Task: estimate the PBE0-D3(BJ)//ωB97X-D3(BJ) result for the gas-phase dissociation WPhF5 → WPhF4 + F (remark: not checked against measurements).
Answer: dissociation energy at 0 K 4.01 eV

Q: What does B2GP-PLYP-D3(BJ)//ωB97X-D3(BJ) give for the gas-phase dissociation WSF4 → WF4 + S (remark: not checked against measurements)?
A: The dissociation energy at 0 K is 5.13 eV.

Q: What does B2GP-PLYP-D3(BJ)//ωB97X-D3(BJ) give for the gas-phase dissociation Si(nPr)F2 → Si(nPr)F + F (remark: not checked against measurements)?
A: The dissociation energy at 0 K is 5.21 eV.

Q: What does PBE0-D3(BJ)//ωB97X-D3(BJ) give for the gas-phase dissociation Ta(SH)3 → Ta(SH)2 + SH (remark: not checked against measurements; a ground state's spin is unsure; the neutral has a lower form)?
A: The dissociation energy at 0 K is 3.88 eV.

Task: estimate the r2SCAN-D4//ωB97X-D3(BJ) result for the gas-phase dissociation VI4 → VI3 + I (remark: not checked against measurements).
Answer: dissociation energy at 0 K 2.12 eV

Q: What does B2GP-PLYP-D3(BJ)//ωB97X-D3(BJ) give for the gas-phase dissociation MoO2Cl2(NHMe2) → MoO2Cl2 + HNMe2 (remark: not checked against measurements)?
A: The dissociation energy at 0 K is 1.01 eV.

Task: estimate the r2SCAN-D4//ωB97X-D3(BJ) result for the gas-phase dissociation BH(OiPr) → BH + OiPr (remark: not checked against measurements).
Answer: dissociation energy at 0 K 5.48 eV

Q: What does ωB97M-V//ωB97X-D3(BJ) give for the gas-phase dissociation Ti(NMe2)(OH)2 → Ti(NMe2)(OH) + OH (remark: not checked against measurements)?
A: The dissociation energy at 0 K is 5.27 eV.